{"compound": "Ru", "space_group": "P63/mmc", "system": "Si-H pair (Si on Ru's site and interstitial H), 96-site supercell", "method": "RPBE on rescaled r2SCAN geometries", "remark": "not checked against measurements; only an order of magnitude, with no vibrational entropy", "log₁₀ K_pair at 100 °C (dilute-limit equilibrium ratio of pair concentration to the product of isolated-solute concentrations, all per host atom)": 1.5, "log₁₀ K_pair at 400 °C (dilute-limit equilibrium ratio of pair concentration to the product of isolated-solute concentrations, all per host atom)": 1.4}
{"compound": "Mo (molybdenum)", "space_group": "No. 229", "system": "substitutional-interstitial Ag-O pair (Ag on the Mo site), periodic simulation cell of 108 sites", "method": "DFT-r2SCAN", "remark": "not checked against measurements; the interaction reaches far, so further shells and periodic images may matter; only an order of magnitude, with no vibrational entropy", "log₁₀ K_pair at 100 °C (dilute-limit equilibrium ratio of pair concentration to the product of isolated-solute concentrations, all per host atom)": 9.0, "log₁₀ K_pair at 400 °C (dilute-limit equilibrium ratio of pair concentration to the product of isolated-solute concentrations, all per host atom)": 5.3}